{"compound": "Pca2_1 Hf0.5Zr0.5O2:(Gd,Si) with 6.25% Gd and 3.12% Si on the cation sublattice and 1.56% charge-compensating V_O on the O sublattice", "system": "0 GPa, one Zr15Hf14Gd2SiO63 quasirandom supercell, lowest of the unconstrained ferroelectric switching paths found, 32 formula units", "method": "HSE06 on r2SCAN+rVV10 geometries", "remark": "not checked against measurements", "ferroelectric switching energy barrier [meV per formula unit]": 22.5}
{"compound": "diamond cubic silicon", "space_group": "Fd-3m, No. 227", "system": "lithium interstitial, charge state +1", "method": "PBEsol", "d(Li–Si) for the 4 closest Si atoms [Å]": 2.44, "Li–Si stretching force constant for the 4 nearest Si neighbors [eV/Å²]": 2.6, "Li–Si distance (5th to 10th nearest Si atoms) [Å]": 2.73, "Li–Si stretching force constant for the 5th to 10th nearest Si atoms [eV/Å²]": 0.9}
{"compound": "Si0.5Ge0.5(100)-(2×1):Cl (one Cl per dimer atom)", "system": "etch step (*Ge)(*Si)(*SiCl)GeCl + HCl(g) → (*Si)(*SiCl)GeCl2 + *GeH (HCl breaking the Ge-Ge back bond), at the Ge that starts bonded to Cl at 2.16, Si at 2.40, Si at 2.47 and Ge at 2.44 Å, whose 2.44 Å bond breaks, 1.22 nm² cell", "method": "r2SCAN+rVV10", "remark": "one random arrangement of the alloy", "Ge-Cl distance at the transition state (a bond that the reaction forms) [Å]": 2.47, "Ge-H distance at the transition state (a bond that the reaction forms) [Å]": 1.87, "chlorine–hydrogen separation in the transition state for the bond that breaks [Å]": 1.48, "scissile Ge–Ge bond length in the transition-state geometry [Å]": 2.90, "lower bound on the imaginary frequency of the transition state [cm^-1]": 569}
{"compound": "gas-phase dissociative ionization e⁻ + AlMe2 → AlMe⁺ + CH3 + 2 e⁻", "method": "r2SCAN-D4//ωB97X-D3(BJ)", "remark": "not checked against measurements", "thermodynamic threshold energy at 0 K [eV]": 9.56}
{"compound": "reaction Ru(C6H6)* + O* → Ru(cyclo[CCHCHCHCHCH])* + OH* on Ru(10-11)", "method": "r2SCAN+rVV10//rev-vdW-DF2", "remark": "the same calculation in rev-vdW-DF2 missed its lab check", "transition-state energy relative to the separately adsorbed reactants [eV]": 1.69}
{"compound": "NH3 adsorbed on Cl-terminated Ge(111), with one Cl on each top Ge atom", "system": "coverage 0.80 × 10¹⁴ cm⁻², molecular state", "method": "r2SCAN+rVV10", "remark": "not checked against measurements", "adsorption energy E_ads (negative = exothermic) [eV]": -0.14}
{"compound": "monoclinic ZrO2 of space group P21/c doped with Al (12.5% of cation sites) and Si (6.25% of cation sites), compensated by vacancies on 3.12% of O sites", "system": "fully relaxed, single Zr26Al4Si2O62 SQS", "method": "r2SCAN+rVV10", "effective coordination number (ECN) of Al": 5.0, "mean bond distance of Al to its bonded neighbours [Å]": 1.883, "effective coordination number (ECN) of Zr": 6.3, "mean bond distance of Zr to its bonded neighbours [Å]": 2.119, "effective coordination number (ECN) of Si": 4.6, "mean bond distance of Si to its bonded neighbours [Å]": 1.738}
{"compound": "low-density SiO2 glass", "system": "one HCl molecule, at the minimum-energy site of one simulation cell, centre 3.28 Å from the closest atom of the guest-free glass, closest contact H···O = 2.03 Å", "method": "PBE0-D3(BJ) on r2SCAN+rVV10 geometries", "remark": "not checked against measurements; the glass is a bond-switching model", "incorporation energy E_inc (free-gas reference, negative means bound) [eV]": -0.41}
{"compound": "4H-SiC", "space_group": "P63mc", "system": "B on C's site next to interstitial O, 4H polytype, charge +2, spin 1/2, on the quasi-cubic site of C, about Cs symmetry, nucleus: C with 4 Si at 1.85 to 1.90 Å, 2.87 Å from the atom with the most spin, mean of 2 alike", "method": "r2SCAN on HSE06 geometries", "spin density integrated over the atom's Voronoi cell [electrons]": 0.043}
{"compound": "hydrogenated amorphous silicon carbonitride (SiCN:H) with 21% H (modelled as Si46N32C26H28)", "system": "reaction Si-N + NH3 → Si-NH2 + H-N of one molecule with one Si-N bond, at one 1.86 Å bond picked as typical, with the attacked Si bonded to 2 N and 2 C, and the leaving N to 3 Si at angles of 117° and 128° to the bond", "method": "PBE0-D3(BJ) on r2SCAN+rVV10 geometries", "remark": "the glass is a bond-switching model; this glass's gap and easiest reactions may be those of defects; a higher saddle may lie on the way", "calculated Eg(Γ) at the transition state [eV]": 3.32}
{"compound": "reaction SiHOC(CH3)(CHC(CH3)(O))* → acac* + SiH* on Ni/Si-terminated NiSi(010) (axes b < a < c)", "system": "acac: acetylacetonate", "method": "RPBE//rev-vdW-DF2", "remark": "not checked against measurements", "reaction energy at infinite separation of the adsorbed species [eV]": -0.67}
{"compound": "SnO2 (space group P42/mnm) with 2.08% of the Sn atoms replaced by Mo (5.7×10²⁰ cm⁻³)", "system": "periodically repeated neutral dopants, lattice constants fixed at the undoped r2SCAN values, no SOC", "method": "r2SCAN", "remark": "the same calculation in HSE06 missed its lab check; dopant states pin the Fermi level, so the carrier count is an estimate", "conductivity effective mass along c (pristine host, rigid-band model, same electron density) [m_0]": 0.234, "conductivity effective mass perpendicular to c (pristine host, rigid-band model, same electron density) [m_0]": 0.282}
{"compound": "dissociation of adsorbed NH2N into adsorbed NHN and H on Rh(211)", "method": "RPBE//rev-vdW-DF2", "remark": "not checked against measurements", "reaction energy at infinite separation of the adsorbed species [eV]": -0.19}
{"compound": "formation of Hacac* and Co(acac)* from Co(acac)2* and H* on Co(0001)", "system": "Hacac: acetylacetone (enol), acac: acetylacetonate", "method": "RPBE//rev-vdW-DF2", "remark": "this method puts whole depositions too far uphill", "reaction energy at infinite separation of the adsorbed species [eV]": 0.60}
{"compound": "gaseous Ge(OEt)3", "system": "name: triethoxogermanium", "method": "PBE0-D3(BJ)//ωB97X-D3(BJ)", "remark": "not checked against measurements", "first vertical ionization energy [eV]": 7.97, "adiabatic IP [eV]": 6.76, "vertical electron affinity (VEA) [eV]": 1.47, "EA_adiab [eV]": 2.50, "E(neutral) − E(anion) at the anion's equilibrium geometry [eV]": 3.25}
{"compound": "unsupported 6-cation-layer ZrO2 (110) slab cleaved from the tetragonal P42/nmc phase", "system": "indices based on a 3.6 × 3.6 × 5.2 Å unit cell, 2×1 supercell, no adsorbates, symmetry imposed", "method": "HSE06 on r2SCAN+rVV10 geometries", "remark": "not checked against measurements", "bulk energy difference ΔE, parent phase minus monoclinic (P21/c) phase [meV per cation]": 95.3}